First-principles data

Crystal; System; Functional; Remark; Result
reaction Al(C2H5)(Cp)* → Al(Cp)* + C2H5* on Al/Co-terminated CoAl(110); -; rev-vdW-DF2; -; "Al-C bond length in the transition state (breaking bond) 2.50 Å; imaginary frequency of the transition state (magnitude, rigid slab) 83 cm⁻¹; Bader charge on the adsorbate in the transition state (net) -0.32 e; zero-point energy contribution to the forward activation barrier -0.04 eV"
surface reaction Al(CH3CH(CH2)CH3)3F(ads) → Al(CH3CH(CH2)CH3)2F(ads) + CH3CH(CH2)CH3(ads) on aluminum-terminated Al3Ta(110); -; rev-vdW-DF2; the barrier may be too low, as DFT didn't follow the whole path; "Al-C bond length in the transition state (breaking bond) 2.79 Å; imaginary frequency of the transition state (magnitude, rigid slab) 37 cm⁻¹; Bader charge on the adsorbate in the transition state (net) -0.96 e; zero-point energy contribution to the forward activation barrier 0.01 eV"
the reaction Al(MeCp)Cl* → AlCl* + (MeCp)* on Al/Sc-terminated Al3Sc(111); -; rev-vdW-DF2; the saddle is mainly another motion than the bond's breaking; "Al-C bond length in the transition state (breaking bond) 2.24 Å; imaginary frequency of the transition state (magnitude, rigid slab) 56 cm⁻¹; zero-point energy contribution to the forward activation barrier 0.00 eV"
elementary step AlH(CH3)F* → AlHF* + CH3* on IrAl(110) with mixed Al/Ir termination; -; rev-vdW-DF2; -; "Al-C bond length in the transition state (breaking bond) 2.68 Å; imaginary frequency of the transition state (magnitude, rigid slab) 185 cm⁻¹; Bader charge on the adsorbate in the transition state (net) 0.39 e; zero-point energy contribution to the forward activation barrier -0.04 eV"
loss of the CH3CH(CH2)CH3 ligand from adsorbed Al(CH3CH(CH2)CH3)(Cp) to form surface-bound Al(Cp) and CH3CH(CH2)CH3 species on Al/Rh-terminated RhAl(110); -; rev-vdW-DF2; -; "Al-C bond length in the transition state (breaking bond) 2.58 Å; imaginary frequency of the transition state (magnitude, rigid slab) 111 cm⁻¹; Bader charge on the adsorbate in the transition state (net) 0.32 e; zero-point energy contribution to the forward activation barrier -0.04 eV"
the reaction Al(CH3)3F* → Al(CH3)2F* + CH3* on Al-terminated γ-TiAl(110); -; rev-vdW-DF2; -; "Al-C bond length in the transition state (breaking bond) 2.45 Å; imaginary frequency of the transition state (magnitude, rigid slab) 48 cm⁻¹; Bader charge on the adsorbate in the transition state (net) -1.03 e; zero-point energy contribution to the forward activation barrier 0.02 eV"
elementary step Al(CH2CHCH2)(CH3)* → Al(CH2CHCH2)* + CH3* on NiAl(110) with mixed Al/Ni termination; -; rev-vdW-DF2; -; "Al-C bond length in the transition state (breaking bond) 2.99 Å; imaginary frequency of the transition state (magnitude, rigid slab) 70 cm⁻¹; Bader charge on the adsorbate in the transition state (net) 0.19 e; zero-point energy contribution to the forward activation barrier -0.03 eV"
reaction Al(CH3CH(CH2)CH3)2(acac)* → Al(CH3CH(CH2)CH3)(acac)* + CH3CH(CH2)CH3* on Al-terminated RuAl(100); acac: acetylacetonate; rev-vdW-DF2; -; "Al-C bond length in the transition state (breaking bond) 2.18 Å; imaginary frequency of the transition state (magnitude, rigid slab) 37 cm⁻¹; Bader charge on the adsorbate in the transition state (net) -2.00 e; zero-point energy contribution to the forward activation barrier 0.00 eV"
reaction Al(CH3)3* → Al(CH3)2* + CH3* on Al-terminated θ-CuAl2(001) precovered with 1.6 dmap per nm²; 1.83 nm² cell, dmap: 1-dimethylamino-2-propoxide; rev-vdW-DF2; the layer rearranges into a higher form than its reference, and a lower one may exist; "Al-C bond length in the transition state (breaking bond) 2.49 Å; imaginary frequency of the transition state (magnitude, rigid slab) 67 cm⁻¹; Bader charge on the adsorbate in the transition state (net) -0.44 e; zero-point energy contribution to the forward activation barrier -0.02 eV"
reaction Al(C2H5)* → Al* + C2H5* on Al-terminated Al3Ti(110); -; rev-vdW-DF2; -; "Al-C bond length in the transition state (breaking bond) 2.48 Å; imaginary frequency of the transition state (magnitude, rigid slab) 95 cm⁻¹; Bader charge on the adsorbate in the transition state (net) -0.70 e; zero-point energy contribution to the forward activation barrier -0.05 eV"